Calculated properties

* a-Ga2O3, H atom (of a hydroxyl; nearest O at 0.968 and 2.21 Å; its O has Ga at 1.91 Å (which has 5 O), Ga at 1.98 Å (6 O)) at interstitial H (charge -1; as a hydroxyl; nearest metals Ga at 2.4 Å, Ga at 2.6 Å, Ga at 2.8 Å, Ga at 2.8 Å and Ga at 2.9 Å): LAK on r2SCAN geometries (remark: such values missed their lab check, which had only other elements; a learned potential made the glass; metals trap two of the electrons) ²H quadrupolar coupling constant (C_Q) 0.287 MHz, EFG asymmetry parameter η 0.04
* InGaZnO4 (amorphous, quench rate = 3 K/ps), H atom (neighbours Zn at 1.65 Å (which has 4 O), Ga at 1.65 Å (2 O); nearest O at 2.58 and 2.60 Å) at an O vacancy with one H 2.3 Å away (charge -1; as H on metal; the missing O was bonded to 2 In and 1 Ga; the metals nearest to the vacant site are Ga at 1.4 Å, In at 1.8 Å, In at 2.2 Å, Ga at 3.3 Å and Zn at 3.5 Å): LAK on r2SCAN geometries (remark: such values missed their lab check, which had only other elements; a learned potential made the glass; metals trap two of the electrons, and in HSE06 such forms are almost never as stable as charge +1) ²H quadrupolar coupling constant (C_Q) 0.104 MHz, EFG asymmetry parameter η 0.11
* amorphous phase of In-Ga-Zn-O with 1:1:2 cation stoichiometry, H atom (neighbours In at 1.80 Å (which has 4 O), Zn at 1.97 Å (4 O); nearest O at 2.50 and 2.63 Å) at an O vacancy holding two H (charge 0; as two H on metals; the missing O was bonded to 1 In, 1 Ga and 2 Zn; nearest metals In at 2.1 Å, Zn at 2.1 Å, Zn at 2.1 Å, Ga at 2.5 Å and Zn at 3.4 Å): DFT (r2SCAN) (remark: such values missed their lab check, which had only other elements; a learned potential made the glass) ²H quadrupolar coupling constant (C_Q) 0.057 MHz, EFG asymmetry parameter η 0.07
* amorphous In-Zn-O with In:Zn = 1:3, H atom (neighbours Zn at 1.65 Å (which has 4 O), Zn at 1.77 Å (5 O); nearest O at 2.38 and 2.58 Å) at interstitial H (charge -1; as H on metal; nearest metals Zn at 1.7 Å, Zn at 1.8 Å, Zn at 2.4 Å, Zn at 3.0 Å and Zn at 3.3 Å): HSE06 on r2SCAN geometries (remark: such values missed their lab check, which had only other elements; a learned potential made the glass; it may ionize in a larger cell; usually not the lowest form at this charge) ²H quadrupolar coupling constant (C_Q) 0.063 MHz, EFG asymmetry parameter η 0.25
* amorphous In-Ga-Zn oxide (In:Ga:Zn = 1:2:1), H atom (neighbours Zn at 1.68 Å (which has 3 O), In at 1.98 Å (5 O); nearest O at 2.80 and 2.84 Å) at an O vacancy holding one H (charge -1; as H on metal; the missing O was bonded to 2 In, 1 Ga and 1 Zn; nearest metals Zn at 1.9 Å, In at 2.3 Å, In at 2.3 Å, Ga at 2.5 Å and In at 3.4 Å): DFT (r2SCAN) (remark: such values missed their lab check, which had only other elements; a learned potential made the glass; it may ionize in a larger cell; metals trap two of the electrons, and in HSE06 such forms are almost never as stable as charge +1) ²H quadrupolar coupling constant (C_Q) 0.048 MHz, EFG asymmetry parameter η 0.64
* amorphous phase of In-Ga-Zn-O with 2:1:2 cation stoichiometry, H atom (of a hydroxyl; nearest O at 0.981 and 1.97 Å; its O has Zn at 1.96 Å (which has 4 O), Zn at 2.01 Å (4 O), In at 2.28 Å (6 O)) at interstitial H (charge +1; as a hydroxyl; nearest metals Zn at 2.5 Å, Zn at 2.5 Å, Ga at 2.5 Å, In at 2.7 Å and In at 3.2 Å): HSE06 on r2SCAN geometries (remark: such values missed their lab check, which had only other elements; a learned potential made the glass) ²H quadrupolar coupling constant (C_Q) 0.246 MHz, EFG asymmetry parameter η 0.02
* amorphous In-Ga-O with In:Ga = 2:1, H atom (neighbours Ga at 1.67 Å (which has 4 O), In at 2.07 Å (5 O); nearest O at 2.36 and 2.39 Å) at an O vacancy holding one H (charge -1; as H on metal; the missing O was bonded to 3 In and 1 Ga; nearest metals In at 1.9 Å, Ga at 2.1 Å, In at 2.1 Å, In at 2.6 Å and In at 3.3 Å): DFT (r2SCAN) (remark: such values missed their lab check, which had only other elements; a learned potential made the glass; the structure isn't a minimum in HSE06; it may ionize in a larger cell; metals trap two of the electrons, and in HSE06 such forms are almost never as stable as charge +1) ²H quadrupolar coupling constant (C_Q) 0.051 MHz, EFG asymmetry parameter η 0.54
* amorphous phase of In-Ga-Zn-O with 2:1:1 cation stoichiometry, H atom (neighbours In at 1.74 Å (which has 4 O); nearest O at 2.55 and 2.84 Å) at an O vacancy with one H 2.1 Å away (charge -1; as H on metal; the missing O was bonded to 2 In and 1 Ga; the metals nearest to the vacant site are Ga at 1.5 Å, In at 1.7 Å, In at 2.3 Å, Ga at 3.8 Å and In at 3.9 Å): HSE06 on r2SCAN geometries (remark: such values missed their lab check, which had only other elements; a learned potential made the glass; metals trap two of the electrons, and in HSE06 such forms are almost never as stable as charge +1) ²H quadrupolar coupling constant (C_Q) 0.057 MHz, EFG asymmetry parameter η 0.10
* amorphous Ga-Zn-O with Ga:Zn = 5:1, H atom (neighbours Ga at 1.59 Å (which has 3 O), Ga at 1.74 Å (4 O); nearest O at 2.32 and 2.47 Å) at an O vacancy with two H 2.7 and 4.2 Å away (charge +2; as one H on metal and a hydroxyl; the missing O was bonded to 3 Ga; the metals nearest to the vacant site are Ga at 2.0 Å, Ga at 2.1 Å, Ga at 2.4 Å, Ga at 2.8 Å and Ga at 3.4 Å): DFT (r2SCAN) (remark: such values missed their lab check, which had only other elements; a learned potential made the glass) ²H quadrupolar coupling constant (C_Q) 0.105 MHz, EFG asymmetry parameter η 0.18
* amorphous In-Ga-Zn oxide (In:Ga:Zn = 2:3:1), H atom (of a hydroxyl; nearest O at 0.988 and 1.89 Å; its O has Ga at 1.88 Å (which has 4 O), In at 2.15 Å (6 O)) at interstitial H (charge +1; as a hydroxyl; nearest metals Ga at 2.4 Å, In at 2.5 Å, Ga at 2.5 Å, Ga at 2.8 Å and Ga at 3.0 Å): HSE06 on r2SCAN geometries (remark: such values missed their lab check, which had only other elements; a learned potential made the glass; includes a lasting rearrangement of the glass) ²H quadrupolar coupling constant (C_Q) 0.224 MHz, EFG asymmetry parameter η 0.07
* amorphous In-Ga-Zn oxide (In:Ga:Zn = 5:1:3), H atom (neighbours Ga at 1.63 Å (which has 4 O), Zn at 1.72 Å (4 O); nearest O at 2.42 and 2.45 Å) at an O vacancy holding two H (charge 0; as two H on metals; the missing O was bonded to 2 In, 1 Ga and 1 Zn; nearest metals Zn at 2.1 Å, Ga at 2.1 Å, In at 2.2 Å, In at 2.3 Å and In at 3.4 Å): LAK on r2SCAN geometries (remark: such values missed their lab check, which had only other elements; a learned potential made the glass) ²H quadrupolar coupling constant (C_Q) 0.077 MHz, EFG asymmetry parameter η 0.26
* amorphous Ga-Zn oxide (Ga:Zn = 1:2), H atom (neighbours Zn at 1.59 Å (which has 3 O), Zn at 1.68 Å (3 O); nearest O at 2.43 and 2.61 Å) at interstitial H (charge -1; as H on metal; nearest metals Zn at 1.6 Å, Zn at 1.7 Å, Ga at 2.5 Å, Zn at 2.9 Å and Zn at 2.9 Å): HSE06 on r2SCAN geometries (remark: such values missed their lab check, which had only other elements; a learned potential made the glass; usually not the lowest form at this charge; includes a lasting rearrangement of the glass) ²H quadrupolar coupling constant (C_Q) 0.081 MHz, EFG asymmetry parameter η 0.34